HSE06 on r2SCAN geometries run on amorphous In-Ga-Zn oxide (In:Ga:Zn = 3:1:2), O atom (bonded to 2 In and 2 Zn at 1.93 to 2.32 Å), defect-free, quenched sample 5 (remark: such values missed their lab check; a learned potential made the glass; the sign means little, as η is near 1) finished: ¹⁷O quadrupolar coupling constant C_Q = -2.78 MHz
ωB97M-V/SMD//B3LYP-D4 run on the first intermediate in the aqueous cleavage of the Ge-O bond of Ge(OH)3-OGeH3 (a cluster model of GeO2) by HF2⁻, 3 further explicit waters, etchant at 1 mol/L, associative path; at this point: adduct finished: Wiberg bond index of the Ge–O bond to the leaving group = 0.56, charge of the central Ge in Knizia's intrinsic atomic orbital scheme = 1.75 e, IAO partial charge of the leaving oxygen atom = -0.88 e, Ge-F Wiberg bond order (new bond) = 0.43
r2SCAN+rVV10 run on a-SiO2 with a surface OH coverage of 4.1 per nm², reaction O-H* + CoCp2 → O-Co(C5H5)* + CpH (CoCp2 = bis(cyclopentadienyl)cobalt) at a full inhibitor layer of acetic acid (bound by AcOH + OH* → C2H3O2* + H2O; 3.4 per nm²), less one molecule per cell,, 1.45 nm² cell (remark: not checked against measurements; one patch of a glass that a learned potential made; the slab has a lower form) finished: energy of the transition state with respect to the separated reactants = 1.01 eV, Ea from the adsorbed state = 1.62 eV, ΔE‡ shift of the TS level by the inhibitor (inhibited − uninhibited, best site on each) = 0.99 eV, energy of the adsorbed products relative to the separated reactants = 0.03 eV
LC-ωPBE-D3(BJ)/SMD//B3LYP-D4 run on neutral Si–Ge bond hydrolysis in SiF3–GeH3 (SiGe cluster model) in water, 3 further explicit waters, in pure water, associative path (remark: this method missed its lab check) finished: reactant-complex free energy at 25 °C, referenced to the free reactants = 24.1 kJ/mol, relative Gibbs energy of TS1 (Si-O bond forming and H transfer, 25 °C, separated reactants taken as zero) = 56.5 kJ/mol, free energy of the adduct intermediate relative to the isolated reactants at 25 °C = 12.5 kJ/mol, relative Gibbs energy of TS2 at 25 °C (Si-Ge cleavage and 2 H transfers, separated reactants set to zero) = 94.3 kJ/mol, relative Gibbs energy of the post-reaction complex (25 °C, separated reactants as zero) = -72.0 kJ/mol
rev-vdW-DF2//r2SCAN+rVV10 run on W(110) with a terrace F density of 8.0 per nm², etch step *WF4 + *F → WF5(g) (the W is an adatom, and takes F from the terrace), 1.13 nm² cell (remark: not checked against measurements) finished: E_rxn to the adsorbed product state = 0.63 eV
PBEsol on HSE06 geometries run on Si, As(Si)-Pt(Si) associate, charge 0, spin 1/2, about Cs symmetry, nucleus: As with 3 Si at 2.37 to 2.38 Å and 1 Pt at 2.43 Å, part of the defect, 2.43 Å from the atom with the most spin (remark: the isotropic part lacks core polarization; in a test radical the isotropic part was over 25% off the all-electron value) finished: ⁷⁵As isotropic hyperfine coupling constant a_iso = -24.9 MHz, ⁷⁵As dipolar hyperfine coupling A_dip (A∥ = A_iso + 2A_dip) = -1.14 MHz
LAK on r2SCAN geometries run on amorphous Ga-Zn-O with Ga:Zn = 1:1, O atom (bonded to 2 Ga and 1 Zn; 2.86 Å from the defect) at an O vacancy holding one H (charge -1; as H on metal; the missing O was bonded to 2 Ga and 2 Zn; nearest metals Ga at 1.5 Å, Ga at 1.6 Å, Zn at 1.9 Å, Zn at 2.4 Å and Zn at 2.9 Å) (remark: such values missed their lab check; a learned potential made the glass; metals trap two of the electrons, and in HSE06 such forms are almost never as stable as charge +1) finished: ¹⁷O quadrupolar coupling constant C_Q = 4.28 MHz
r2SCAN+rVV10 run on interstitial B at the coincidence interface of NiAl(110) with two sheets of graphene, most stable interstitial site, one solute atom per 1.04 nm², matched at 9:20 surface cells, rotated by 30°, graphene strained by 0.8% and -1.2% (remark: not checked against measurements; an idealized interface, with no sites tried inside the graphene) finished: segregation energy relative to an interstitial site in bulk NiAl (negative = favourable) = -2.36 eV
r2SCAN-D4//PBE0-D3(BJ) run on gas-phase reaction SiH3(OH) → SiH2(OH) + H finished: reaction enthalpy for bond cleavage at 298 K = 367.7 kJ/mol
r2SCAN run on amorphous mixed oxide of indium, gallium and zinc in the atomic proportions 1:3:6, Zn atom (bonded to 4 O at 1.97 to 2.17 Å), defect-free, quenched sample 2 (remark: such values missed their lab check; a learned potential made the glass) finished: C_Q(⁶⁷Zn) = -24.9 MHz, electric field gradient asymmetry parameter = 0.65
DLPNO-CCSD(T)/CBS//B3LYP-D4 plus ωB97M-V/SMD solvation with no outer waters and a literature proton hydration energy run on aqueous acid–base equilibrium [ZrCl2(OH)2(H2O)2] ⇌ H⁺ + [ZrCl2(OH)3(H2O)]⁻ (remark: the same calculation in ωB97M-V/SMD missed its lab check; the method's mean absolute error on like measurements is 4.4 log units) finished: pKa value at 25 °C = 5.9
r2SCAN+rVV10 run on N2O adsorbate on non-crystalline InGaZnO4 with an areal density of 6.9 OH groups per nm², coverage 0.86 per nm², intact (remark: one small patch, and a learned potential made the glass; the surface is metastable, as it has a lower form) finished: substrate deformation energy E_def,sub = 0.03 eV, ΔE_def of the adsorbate = 0.00 eV, interaction energy between the distorted adsorbate and distorted surface = -0.46 eV, nonlocal correlation contribution to the adsorption energy (dispersion) = -0.17 eV, change in zero-point energy upon adsorption = 0.03 eV, highest harmonic vibrational frequency of the adsorbate = 2359 1/cm
r2SCAN run on Ge, C(Ge)-N(Ge) associate, at the measured lattice, charge -3 finished: Bader charge on a single Ge atom at 2.6 Å from the defect centre = 0.33 e, Bader charge on a single Ge atom at 2.7 Å from the defect centre = 0.27 e, Bader charge on a single Ge atom at 2.8 Å from the defect centre = 0.46 e, Bader charge on a single Ge atom at 3.0 Å from the defect centre = 0.11 e, average partial charge from Bader analysis of 2 germanium atoms 3.3 Å away from the defect center = 0.07 e, Bader charge on a single Ge atom at 3.7 Å from the defect centre = 0.00 e
PBEsol run on rock salt GaN with O on 6.25% of the anion sites and compensating vacancies on 2.08% of the cation sites, stress-free, Ga47N45O3 cell (remark: not checked against measurements) finished: lattice parameter a = 4.221 angstrom
HSE06//r2SCAN+rVV10 run on amorphous HfO2 with 6.7 OH per nm², after replacing 5.0 OH per nm² by Br, reaction OH(surface) + HBr(g) → Br(surface) + H2O(g), 1.20 nm² cell (remark: not checked against measurements; a rebuilt layer, which a real surface needn't reach; one patch of a glass that a learned potential made) finished: coverage-averaged reaction energy, 0 → this coverage = -0.25 eV, average ΔE of reaction over the coverage range from 3.3 per nm² to the present coverage = 0.10 eV
ωB97M-V/SMD//B3LYP-D4 run on aqueous cleavage of the Si-Si bond of SiH2-SiH2 in the ring SiH2(SiH2)5 (a cluster model of amorphous silicon) by water, 3 further explicit waters, in pure water, associative path (remark: this method missed its lab check) finished: effective activation Gibbs energy at 25 °C (maximum rise above the lowest preceding minimum, reactants included) = 130.2 kJ/mol, log10 of the per-bond transition state theory rate in s⁻¹ at 25 °C in pure H2O = -10.0
r2SCAN+rVV10 run on K adatom on a free-standing 1T-ZrS2 monolayer containing a single top-layer S vacancy, at its deepest site (remark: the spin state depends on the k-mesh) finished: local magnetic moment on the K atom from Hirshfeld partitioning = 0.00 Bohr magnetons, total magnetization = 1 Bohr magnetons
ωB97X-D3(BJ) run on gaseous Y(iPr-fmd)2⁺, singlet, cation of: bis(N,N'-diisopropylformamidinato)yttrium finished: Hirshfeld charge on Y = 0.94 e, Hirshfeld charge on each N,N'-diisopropylformamidinato ligand = 0.03 e
ωB97M-V/SMD//B3LYP-D4 with no outer waters run on the aqueous conversion of [NiCl4(H2O)2]²⁻ (octahedral, triplet) to [NiCl4(H2O)]²⁻ (square pyramidal, triplet), balanced by liquid water (remark: not checked against measurements; a species may have a lower form) finished: standard ΔG at 25 °C = -5.0 kJ/mol
ωB97M(2) with measured sublimation enthalpies and rev-vdW-DF2's formation energy of the solid run on the reaction 31 Ni(tmeda)Cl2(g) + 6 Si2Cl6(g) + 49 H2(g) → Ni31Si12(s) + 31 tmeda(g) + 98 HCl(g), tmeda: tetramethylethylenediamine (remark: the same calculation in ωB97M-V missed its lab check) finished: enthalpy change of the reaction at 298 K = 49.27 eV
harmonic transition-state theory on rev-vdW-DF2 run on reaction Mo((CH3)3CN)2(N(CH3)2)2(NH2)* + H* → Mo((CH3)3CN)2(N(CH3)2)(NH2)* + HN(CH3)2* on Mo/N-terminated β-Mo2N(001) (remark: this method missed its lab check on barriers) finished: log10 k_fwd (s⁻¹ per site, unit coverages) at 200 °C = 0.2, log10 k_fwd (s⁻¹ per site, unit coverages) at 300 °C = 2.6, log10 k_fwd (s⁻¹ per site, unit coverages) at 400 °C = 4.2, log10 kb (s⁻¹ per site, unit coverages) at 300 °C = -12.6
HSE06 run on wurtzite AlN with charge-compensating vacancies on 4.17% of cation sites and 4.17% of N sites, stress-free, Al46N46 cell (remark: the same calculation in r2SCAN+rVV10 missed its lab check) finished: high-frequency dielectric constant perpendicular to the c axis = 4.07, high-frequency dielectric constant parallel to the c axis = 4.20
PBE0-D3(BJ)//ωB97X-D3(BJ) run on gas-phase protolysis CoCp(CO)2 + HCl → CoCl(CO)2 + CpH (remark: the same calculation in ωB97M-V missed its lab check on activation energies) finished: enthalpic barrier at 298 K from infinitely separated reactants along the triplet reaction path = 48.4 kJ/mol
r2SCAN+rVV10 run on HfO2 (polar orthorhombic Pca2₁) doped with Sc on 6.25% of the cation sublattice and charge-balanced by vacancies on 1.56% of O sites, stress-free, one quasi-random Hf30Sc2O63 cell finished: mass per unit volume = 10.105 g cm⁻³, effective polar vibrational mode frequency = 311 1/cm